Computed values

Formula; Symmetry; Functional; Result
CsGaSnS4; P21/m; r2SCAN+rVV10; heat of formation -0.89 eV atom⁻¹
Ho6Mn23; Fm-3m; r²SCAN; "Ho 5d partial density of states at the Fermi level per eV per Ho atom 0.52; Mn 3d partial density of states at the Fermi level per eV per Mn atom 0.26"